Calculations on Bi substituting for Mg (site 2 of 2) in MgS (Pmmn) (1 in 24) with DFT-PBEsol yield a calculated ε(lowest unoccupied) − ε(highest occupied) of 0.426 eV. With PBEsol+DMFT, we obtain for cubic TiMn2Sb(110) (Fm-3m) (d_slab = 4.2 Å) a largest local d moment surviving at long times in the paramagnet of 1.899 μB, a maximum instantaneous local moment of a d shell of 2.637 μB and an effective mass enhancement of 3.784. Calculations on tetragonal PtAgCu2(110) (P4/mmm) (d_slab = 7.9 Å) with rev-vdW-DF2 (remark: doubtful) yield an electronic density of states near the Fermi level (within about 0.2 eV) of 0.482 states/eV per atom. Calculations on tetragonal Zr3RuLiZn (I4/mmm) with DFT (LDA) (remark: doubtful: it includes the strain energy of another functional's geometry) yield a heat of formation of -0.2 eV atom⁻¹. With DFT-r2SCAN, we obtain for a substitutional Sb impurity at the Si site (SbSi) in orthorhombic ordered Sn0.25Ge0.625Si0.125 (Pmm2) (1/4 substitution) a calculated ε(lowest unoccupied) − ε(highest occupied) of 0.000 eV. Calculations on rhombohedral RuCo2Ni (R3m) with DFT-PBEsol yield a heat of formation of 0.1 eV atom⁻¹. Calculations on monoclinic CuCdAlTe3 (Cm) with r2SCAN+D3(BJ)-ATM yield a V/N of 29 Å³/atom. Calculations on rhombohedral TiNiAl5 (R3m) with DFT-HSE06 yield an electronic density of states near the Fermi level (within about 0.4 eV) of 0.391 states/eV per atom. With HSE06@PBE, we obtain for trigonal LiAg5I6 (P31m) a calculated VBM–CBM gap of 2.8 eV. With DFT-PBEsol, we obtain for tetragonal Sc3VRu4 (P4/mmm) a lowest zone-center optical phonon frequency (negative if imaginary) of 69.95 cm⁻¹. Calculations on tetragonal RhNi2Al3(110) (P4/mmm) (d_slab = 12.3 Å) with DFT-r2SCAN yield a surface energy γ of 1.8 J/m². Calculations on a 2D sheet of rhombohedral InTe (R-3m) (thickness of 3 layers) with r2SCAN+D3(BJ) yield an average electron effective mass of 0.31 m_e. Calculations on BiSbSTeSe (Cm) with rev-vdW-DF2 yield a V/N of 29 Å³/atom. Calculations on monoclinic FePd4Co2Pt2 (C2/m) with DFT-PBEsol yield an electronic density of states near the Fermi level (within about 0.4 eV) of 1.085 states/eV per atom, a spin polarisation near the Fermi level of -52.13 %, a maximum site-projected spin moment of 3.105 μB and an energy of mixing ΔE_mix (reference states: FePd4Pt4 and FePd4Co4, both in space group C2/m) of 5.340 meV per atom. Calculations on cubic Sc6In2N(111) (Fm-3m) (d_slab = 20.6 Å) with DFT-HSE06 (remark: doubtful: it includes the strain energy of another functional's geometry) yield a surface energy γ of 1.2 J/m². With r2SCAN+SOC, we obtain for monoclinic Ag4Cu3(110) (C2/m) (d_slab = 10.9 Å) a calculated VBM–CBM gap of 0.0 eV. With r2SCAN+D3(BJ), we obtain for a substitutional Lu impurity at the Nb site (LuNb) in triclinic Cu3Nb2O8 (P-1) (1/4 substitution) (remark: not the ground state) a net μ_spin per cell of 4 μB and a maximum site-projected spin moment of 0.704 μB. With DFT-HSE06, we obtain for hexagonal Au2Sn3 (P63/mmc) a calculated VBM–CBM gap of 0.0 eV. Calculations on the neutral Cl vacancy (VCl) in a sheet of ZrBrCl (36-site supercell) with DFT-PBEsol yield a vertical height h between the lowest and highest atoms of 3.766 angstrom, a mean outward displacement of first-shell atoms from the defect site of 0.031 angstrom and a largest host-atom relaxation distance of 0.047 angstrom. Calculations on a substitutional Bi impurity at the Sn site (BiSn) in monoclinic Cu2CdSnS3Se (Cm) (1/4 substitution) with r2SCAN+D3(BJ) yield a substitution energy of 1.3 eV. Calculations on tetragonal AgCu (P4/mmm) with vdW-DF-C09 yield an electronic density of states near the Fermi level (within about 0.2 eV) of 0.279 states/eV per atom. Calculations on a sheet of Si2Te2I (P-1) (4 layers) with DFT (LDA) yield an electron affinity χ of 3.8 eV. Calculations on orthorhombic ScIn2N3(010) (Immm) (d_slab = 4.6 Å) with r2SCAN+rVV10+SOC yield a surface energy γ of 1.2 J/m². With DFT-r2SCAN, we obtain for a neutral Au antisite on the Mg site (AuMg) in monoclinic MgAu2O4 (C2/c) (28-site supercell) a net μ_spin per cell of 1 μB and a maximum site-projected spin moment of 0.477 μB. With N12-SX, we obtain for tetragonal AgCuAsO4 (I-4) a calculated VBM–CBM gap of 2.5 eV. Calculations on a (11-20) film of Ti6GaN (about 12 Å thick (on the ordered crystal's own axes)) with DFT (LDA) yield an electronic density of states near the Fermi level (within about 0.2 eV) of 1.260 states/eV per atom. Calculations on the (110) surface of ZrIr2Zn (Fm-3m) (8.9 Å film) with DFT-HSE06 yield a calculated VBM–CBM gap of 0.0 eV. Calculations on orthorhombic KBa2BiO5 (Immm) with r2SCAN+D4 yield a V/N of 19 Å³/atom. With DFT-r2SCAN, we obtain for a substitutional Co impurity at the Au site (CoAu) in A15 Ta3Au (1/8 substitution) a lattice constant a of 5.192 angstrom, an average of the 12 shortest interatomic distances from the doping site of 2.825 angstrom and a volumetric strain based on volume per atom of -1.041 %. Calculations on tetragonal ordered W0.5Mo0.5(100) (P4/nmm) (d_slab = 8.9 Å) with DFT-HSE06 (remark: doubtful: it includes the strain energy of another functional's geometry) yield a surface energy γ of 3.6 J/m². With DFT-HSE06, we obtain for a substitutional Al impurity at the Ge site (AlGe) (site 2 of 2) in monoclinic ordered Sn0.25Ge0.5Si0.25Se2 (P2) (1/8 substitution) (remark: doubtful: it includes the strain energy of another functional's geometry) a substitution energy of -0.3 eV. With r2SCAN+SOC, we obtain for tetragonal YScCu(101) (P4/nmm) (d_slab = 11.1 Å) (remark: doubtful: it includes the strain energy of another functional's geometry) a surface energy γ of 1.3 J/m².